First-principles data

With r2SCAN+rVV10, we obtain for the etch step (*O)3SiF + ClF3(g) → (*O)2SiF2 + *OClF2 (ClF3 breaking the Si-O back bond) on (101) face of low cristobalite (SiO$_{2}$) bearing 4.9 F atoms per nm² (simulation cell of 1.63 nm²) (remark: this method missed its lab check on barriers; a lower path may exist) an E$_{act}$ (adsorbed reactants → TS) of 0.78 eV, an E$_{TS}$ (relative to separated reactants) of 0.41 eV and an overall E$_{a}$ (max. rise from any state to a later state) of 0.78 eV.
With r2SCAN+rVV10, we obtain for the reaction SiH2(g) → SiH2* (addition to dangling bonds; the Si atom bridges the two sites) at neighbouring atoms of two dimers in one row (bare Si and bare Si) on clean Si(001)-2×1 (2.36 nm² cell) (remark: this method missed its lab check on barriers; a lower path may exist; a state with two lone dangling bonds may have a lower, spin-polarized form) a barrier height referenced to the adsorbed state of 1.15 eV and an activation energy for the back reaction of 1.11 eV.
With r2SCAN+rVV10, we obtain for the reaction N-H* + SiMe2(NMe2)2 → N-SiMe2(NMe2)* + HNMe2 (first ligand exchange) on β-Si$_{3}$N$_{4}$(0001) bearing 6.0 NH$_{2}$ groups and 6.0 NH groups per nm² (A = 1.50 nm² per surface cell) (remark: this method missed its lab check on barriers) a barrier height referenced to the adsorbed state of 1.72 eV, a TS energy vs. separated reactants of 1.12 eV, a reverse activation energy from the adsorbed products of 1.85 eV and an overall energy barrier including desorption (largest rise from any state to a later one) of 1.72 eV.
Calculations on the reaction O-H* + Hf(OtBu)4 → O-Hf(OtBu)3* + tBuOH (Hf(OtBu)4 = tetrakis(tert-butoxo)hafnium) at a full inhibitor layer of butylphosphonic acid (bound by BuPO3H2 + OH* → PC4H10O3* + H2O; 3.3 per nm²) on amorphous HfO$_{2}$ surface with an OH density of 6.7 nm⁻² (A = 1.19 nm² per cell) with optB88-vdW//r2SCAN+rVV10 (remark: not checked against measurements; crowded by its periodic images; from a constrained structure, not a true saddle; one patch of a glass that a learned potential made; other bonds change too) yield a surface reaction barrier starting from the adsorbed state of 7.13 eV.
Calculations on the reaction SiCl4(g) → SiCl3* + Cl* (dissociative adsorption; SiCl3 goes to the Ge atom and Cl to the Si atom) at neighbouring atoms of two dimers in one row (bare Si and bare Ge) on 2×1-reconstructed Si(001), otherwise H-terminated (A = 2.36 nm² per surface cell) with RPBE//r2SCAN+rVV10 (remark: r2SCAN+rVV10 missed its lab check on barriers) yield a barrier height referenced to the adsorbed state of 0.44 eV, a TS energy vs. separated reactants of 0.65 eV, an activation energy for the back reaction of 2.25 eV and an energetic span of the reaction path (largest rise from any state to a later one) of 0.65 eV.
Calculations on the reaction Cl* + H* → HCl(g) (recombinative desorption) at neighbouring atoms of two dimers in one row (Ge-Cl and Ge-H) on otherwise clean 2×1-reconstructed Ge(001) under an in-plane strain of +1.5% (A = 2.64 nm² per surface cell) with r2SCAN+rVV10 (remark: this method missed its lab check on barriers) yield an E$_{a}$ of 1.43 eV, a reverse activation energy from the adsorbed products of 0.01 eV and an overall energy barrier including desorption (largest rise from any state to a later one) of 1.81 eV.
Calculations on the reaction N-AlCl2* + NH3 → N-AlCl(NH2)* + HCl (co-reactant's ligand exchange; following N-H* + AlCl3 → N-AlCl2* + HCl; the grafted Al is bonded to one N and two NH2 of the surface) on AlN(10$\bar{1}$0) surface terminated by one NH$_{2}$ per top-layer Al and one H per top-layer N (A = 0.93 nm² per surface cell) with r2SCAN+rVV10 (remark: this method missed its lab check on barriers; a higher saddle may lie on the way) yield a barrier height referenced to the adsorbed state of 0.87 eV, a TS energy vs. separated reactants of 0.35 eV, an activation energy of the reverse reaction starting from an intermediate of 0.78 eV and an overall energy barrier including desorption (largest rise from any state to a later one) of 1.57 eV.
Calculations on the reaction C5H4N* + H2O → pyridine + OH* at a full inhibitor layer of pyridine (bound by pyridine → C5H4N* + ½ H2; 4.5 per nm²) on clean TiN(100) (A = 1.78 nm² per cell) with r2SCAN+rVV10 (remark: this method missed its lab check on layers' densities and losses) yield a surface reaction barrier starting from the adsorbed state of 0.29 eV, an apparent activation energy relative to the separated reactants of -0.71 eV, an energy of the adsorbed products relative to the separated reactants of -1.81 eV, a net reaction energy with reactants and products at infinite separation of -0.54 eV and a desorption energy E$_{des}$ of the gas-phase product of 1.27 eV.
With PBE0-D3(BJ) on r2SCAN+rVV10 geometries, we obtain for the reaction Si-O + NH3 → Si-NH2 + H-O of one molecule with one Si-O bond in amorphous MgSiO3 (at one 1.56 Å bond picked for a low transition state and for a low product, with the attacked Si bonded to 4 O, and the leaving O to 1 Si and 1 Mg at an angle of 135° to the bond) (remark: barely checked against measurements; a learned potential made the glass; other bonds change too; probably about 0.2 eV too low, to judge by coupled cluster on molecules; the search is unsure in glasses with a metal; includes the molecule's move from another atom, where it may react more easily; the attacked bond doesn't fully break; a higher saddle may lie on the way) a barrier to reaction from the molecule's energetically most favourable state beside the bond of 1.43 eV.
With ωB97M-V//r2SCAN+rVV10, we obtain for the reaction C3H7O* + H* → iPrOH at a full inhibitor layer of isopropanol (bound by iPrOH + OH* → C3H7O* + H2O; 3.6 per nm²) on amorphous Al$_{2}$O$_{3}$ surface with an OH density of 7.2 nm⁻² (A = 1.11 nm² per cell) (remark: r2SCAN+rVV10 missed its lab check on layers' densities and losses; one patch of a glass that a learned potential made; the slab has a lower form) an E$_{a}$ of 0.83 eV, a reaction energy excluding product desorption of 0.31 eV, an E$_{rxn}$, separated final state of 1.33 eV and a desorption energy E$_{des}$ of the gas-phase product of 1.02 eV.